r²SCAN predicts that C_i diffusion in NbN (niobium(III) nitride) in P-6m2 (in its stable configuration C displaces N and occupies its site, at the highest-energy transition state for 3D diffusion, C coordinated by 3 Nb and 4 N) has a nearest C–Nb separation of 1.91 Å, a nearest C–N separation of 1.98 Å, a distance between the C atom and the closest Nb site of the perfect lattice of 1.67 Å and a C jump distance of 0.68 Å.